DFT results

Formula & Space group & System & Functional & Result \\
\hline
Sc2ZrN3 & P63/mmc & (10-10) surface & r²SCAN & workfunction 3.23 eV \\
(11$\bar{2}$1) hexagonal WSi$_2$ surface & P6$_2$22, hexagonal & - & r²SCAN & γ$_{surf}$ 2.05 J/m^2 \\
AgMo2(PO4)3 & C2 & element: O & r2SCAN+U & surface oxygen vacancy formation energy 3.33 eV \\
Rb2HgCd2Te4 & I222 & (001) surface & r2SCAN+rVV10 & γ$_{surf}$ 0.30 J/m^2 \\
Rh$_7$AsP$_3$ & P4/nmm, tetragonal & - & r²SCAN & V/N 15.1 A^3/atom \\
Zr$_5$Ge$_3$O$_{16}$ & I$\bar{4}$, tetragonal & ion: O, by: vacancy, directions: 1 & a learned potential (on structures that it relaxed and DFT didn't) & activation energy for oxygen migration by the vacancy mechanism along the most favourable path, from a machine-learned interatomic potential 1.94 eV \\
Ni$_2$HfGa & Fm$\bar{3}$m, cubic & - & revTPSS & ΔH$_f$ -0.59 eV/atom \\
(3$\bar{1}$$\bar{2}$1) Cd$_2$SiO$_4$ surface & R$\bar{3}$, rhombohedral & - & r2SCAN+rVV10 & γ$_{surf}$ 1.20 J/m^2 \\
Ti$_4$Ir$_2$N$_3$ & R$\bar{3}$m, rhombohedral & - & r²SCAN & net spin moment 0.00 Bohr magnetons per atom \\
MgPtCd & F$\bar{4}$3m, cubic & - & r²SCAN & bulk modulus B 86 GPa \\
Pb$_4$LuNb$_3$O$_{13}$ & P1, triclinic & - & r²SCAN & net spin moment 0.00 Bohr magnetons per atom \\
Sr$_5$O$_2$(AsO$_3$)(AsO$_4$) & P2$_1$, monoclinic & (100) slab & r²SCAN & ionization potential 3.67 eV \\